DFT results

Compound & Symmetry & Case & Theory & Remark & Result \\
\hline
amorphous HfO₂ with 6.7 OH groups/nm² & - & O atom (bonded to H and C; donating an H bond to O) of intact adsorbed tBuCOOH, coverage 0.84 per nm² & r2SCAN ΔSCF on r2SCAN+rVV10 geometries & not checked against measurements; one small patch, and a learned potential made the glass; at best metastable, as a reacted form is lower & core-level O 1s binding-energy shift (relative to O bonded to H and C in gaseous tBuCOOH) -1.72 eV; initial-state part of the O 1s shift (relative to O bonded to H and C in gaseous tBuCOOH) 0.00 eV; final-state (screening) part of the O 1s shift (relative to O bonded to H and C in gaseous tBuCOOH) -1.72 eV \\
P21/c-phase Hf₀.₅Zr₀.₅O₂ with 3.12% of cation sites La, 3.12% of cation sites Sc and 1.56% of O sites vacant to compensate charge & - & stress-free, one quasi-random Hf15Zr15LaScO63 cell & r2SCAN+rVV10 & - & CN_eff(Sc) 6.6; d_mean(Sc), bond length 2.157 Å; CN_eff(O) 3.4; d_mean(O), bond length 2.136 Å \\
gas-phase reaction Ir(acac)3 → Ir(acac)2 + acac & - & acac: acetylacetonate & PBE0-D3(BJ) & not checked against measurements & ΔH_298K of reaction 304.3 kJ mol⁻¹; ΔS_rxn (298 K, 1 bar) 233 J/(mol K) \\
hexagonal wurtzite GaN with a cation-site Mg fraction of 8.33% and an anion-site O fraction of 8.33% & - & stress-free, one quasi-random Ga44Mg4N44O4 cell & DFT (LDA) & not checked against measurements & piezoelectric coupling coefficient kt^2 2.3 % \\
perovskite modification of NdInO₃ & - & stress-free, space group Pnma, pseudocubic axes a ≤ b ≤ c & r2SCAN+rVV10 & - & a-axis lattice constant 4.070 Å; unit-cell edge length b 4.085 Å; unit-cell dimension c 4.085 Å; formula-unit volume 67.83 Å^3 \\
rhombohedral indium gallium zinc oxide & R3m, no. 160 & oxygen vacancies, ordered model, (1 Zn + 3 In)-coordinated O site, neutral & PBEsol (partly with r2SCAN force constants) + T-matrix & not checked against measurements; the real, disordered material conducts heat much less well; a lower structure may have been missed; this charge state may not be the stable one & resonance frequency for phonon scattering 1.5 THz \\
non-crystalline In–Ga–Zn oxide with [In]:[Ga]:[Zn] = 1:1:2 & - & O atom (bonded to 2 Ga and 1 Zn; 2.97 Å from the defect) at an O vacancy holding one H (charge +1; as H on metal; the missing O was bonded to 1 In, 1 Ga and 1 Zn; nearest metals Ga at 1.6 Å, In at 2.1 Å, Zn at 2.4 Å, Zn at 3.2 Å and Zn at 3.3 Å) & DFT (r2SCAN) & such values missed their lab check; a learned potential made the glass & oxygen-17 quadrupolar coupling C_Q 4.24 MHz; quadrupolar asymmetry parameter ηQ 0.59 \\
amorphous Al2O3 with 7.2 OH per nm² & - & C atom (bonded to 2 H and O) of intact adsorbed HCHO, coverage 0.90 per nm² & r2SCAN+rVV10 & one small patch, and a learned potential made the glass; the surface is metastable, as it has a lower form; at best metastable, as a reacted form is lower & d_C-H 1.10 Å; d_C-O 1.22 Å; height along the surface normal, measured from the adsorbate-free slab's topmost heavy atom 0.8 Å \\
α-cristobalite SiO₂(101) surface with 4.9 single silanol groups per nm² & - & Hf atom (bonded to 4 Cl, and to 2 O of the surface) of intact adsorbed HfCl4, coverage 0.61 per nm² & HSE06 ΔSCF on r2SCAN+rVV10 geometries & its lab check passed, but had no case like this; its calibration, in a metal, may not carry over; less sure for a transition metal in a compound & Hf 4f7/2 BE (vs. E_vac of the adsorbate-free surface, one-point calibration to experiment) 23.49 eV \\
a-Ga-Zn-O (cation ratio Ga:Zn = 1:1) & - & Zn atom (neighbours O at 1.94, 1.95, 1.98 and 2.11 Å; H at 1.90 Å; nearest metal Zn at 2.69 Å; 1.9 Å from the defect) at interstitial H (charge 0; as H on metal; nearest metals Zn at 1.7 Å, Zn at 1.9 Å, Ga at 3.1 Å, Zn at 3.4 Å and Ga at 3.6 Å) & LAK on r2SCAN geometries & a learned potential made the glass; the structure isn't a minimum in HSE06; the isotropic part lacks core polarization; this form is never the stable one in HSE06 & ⁶⁷Zn Fermi contact coupling constant -41.4 MHz; smallest-magnitude ⁶⁷Zn A-tensor principal component -32.2 MHz; zinc-67 principal hyperfine parameter A of intermediate magnitude -37.5 MHz; largest-magnitude ⁶⁷Zn A-tensor principal component -54.5 MHz \\
amorphous In-Ga-Zn oxide (In:Ga:Zn = 2:2:1) & - & In atom (bonded to 5 O at 2.10 to 2.29 Å), defect-free, quenched sample 8 & LAK on r2SCAN geometries & such values missed their lab check, which had only other elements; a learned potential made the glass & ¹¹⁵In quadrupolar coupling constant C_Q -199 MHz \\
tetragonal TaMo₂B₂ & P4/mbm, no. 127 & r2SCAN structure & r2SCAN + spin-orbit coupling & - & ballistic conductance per unit area across the (001) plane 0.550 ×10¹⁵ S/m²; ballistic conductance per unit area across the (100) plane 0.668 ×10¹⁵ S/m²; ballistic conductance per unit area across the (110) plane 0.628 ×10¹⁵ S/m²; ballistic conductance per unit area across the (101) plane 0.583 ×10¹⁵ S/m²; ballistic conductance per unit area across the (111) plane 0.601 ×10¹⁵ S/m² \\
rock-salt AlN doped with 50 at.% Cr (cation basis) & - & stress-free, one quasi-random Al24Cr24N48 cell & HSE06 on r2SCAN+rVV10 geometries & this method missed its lab check; an electronic state is unsure & computed bandgap energy (counting any defect levels) 1.69 eV \\
an isolated pair of neutral Mg and Zr atoms & - & lowest electronic state found, positive if the Zr end is positive & scalar-relativistic r2SCAN & - & dipole at 0.5 Å internuclear separation 4.65 D; dipole at 0.6 Å internuclear separation 3.40 D; dipole at 0.7 Å internuclear separation 3.60 D; dipole at 0.8 Å internuclear separation 3.37 D; dipole at 0.9 Å internuclear separation 3.00 D; dipole at 1 Å internuclear separation 2.97 D \\
gas-phase protolysis Ir(acac)(CO)2 + HN(CH3)2 → Ir(N(CH3)2)(CO)2 + Hacac & - & Hacac: acetylacetone (enol), acac: acetylacetonate & PBE0-D3(BJ)//ωB97X-D3(BJ) & the same calculation in ωB97M-V missed its lab check on activation energies; the saddle lies below the separated products; a lower saddle may exist & activation enthalpy at 298 K relative to the separated reactants on the singlet surface 85.5 kJ mol⁻¹ \\
exchange reaction WF₆(g) + Zn(C₂H₅)₂(g) → W(C₂H₅)F₅(g) + Zn(C₂H₅)F(g) & - & - & CCSD(T)//ωB97X-D3(BJ) & not checked against measurements & 298 K reaction enthalpy 39.9 kJ mol⁻¹ \\
gas-phase negative ion formation via e⁻ + PHF → PH + F⁻ & - & - & CCSD(T)//ωB97X-D3(BJ) & not checked against measurements & thermodynamic threshold energy at 0 K 1.29 eV \\
monoclinic HZO & Pc, no. 7 & Mg_Hf defect, polar orthorhombic phase, Hf and Zr in alternate (001) planes, charge -1, spin 1/2, about C1 symmetry, nucleus: O with 1 Hf at 2.06 Å and 2 Zr at 2.06 to 2.16 Å, 2.83 Å from the atom with the most spin & r2SCAN on HSE06 geometries & in a test radical the isotropic part was over 25% off the all-electron value & isotropic ¹⁷O hyperfine constant A_iso -4.08 MHz; ¹⁷O anisotropic HFCC A_aniso (A∥ = A_iso + 2A_aniso) -3.52 MHz \\
zinc(II) oxide & - & Cr_Zn defect, charge +2, spin 1, about C3v symmetry, nucleus: Zn with 4 O at 1.93 to 2.13 Å, 3.27 Å from the atom with the most spin, mean of 3 alike & r2SCAN on HSE06 geometries & - & eQV_zz/h (⁶⁷Zn) 27.1 MHz; spin-up minus spin-down electron count in the atom's Voronoi cell 0.004 electrons \\
a-In-Zn-O (cation ratio In:Zn = 1:1) & - & O atom (bonded to 2 In and 1 Zn; 2.69 Å from the defect) at an O vacancy holding one H (charge +1; as H on metal; the missing O was bonded to 2 In and 1 Zn; nearest metals Zn at 1.9 Å, In at 1.9 Å, In at 2.1 Å, Zn at 3.4 Å and Zn at 3.5 Å) & DFT (r2SCAN) & such values missed their lab check; a learned potential made the glass & oxygen-17 quadrupolar coupling C_Q 4.38 MHz; quadrupolar asymmetry parameter ηQ 0.69 \\
Al substituting for W at the (114)[1-10] symmetric tilt grain boundary in C11b WSi2 & - & substituting on the most compressed W site, one solute atom per 0.82 nm² & DFT (r2SCAN) & not checked against measurements & solute segregation energy, referenced to a substitutional site in bulk WSi₂ (negative values favour segregation) -0.63 eV \\
gas-phase dissociative ionization e⁻ + NbO(OMe)2 → Nb(OMe)2 + O⁺ + 2 e⁻ & - & - & B2GP-PLYP-D3(BJ)//ωB97X-D3(BJ) & not checked against measurements & thermodynamic threshold energy at 0 K 21.00 eV \\
neutral Be atom interacting with a neutral Fe atom in vacuum & - & lowest electronic state found, relative to the separate atoms & scalar-relativistic PBE0 & not checked against measurements & E_int at R = 0.35 Å 617.9 eV; E_int at R = 0.4 Å 437.9 eV; E_int at R = 0.45 Å 320.8 eV; E_int at R = 0.5 Å 240.0 eV; E_int at R = 0.6 Å 136.7 eV; E_int at R = 0.7 Å 77.75 eV \\
Si dangling bond (backed by two O and one Si) with added H near the interface of SiO2 on Si(110) & - & 1.4 Å into the amorphous SiO2 from interface 1 & DFT (r2SCAN) & one site in one model; shallow levels aren't counted; a lower structure may be missing & thermodynamically stable charge state across the entire band gap of Si 0.00 e \\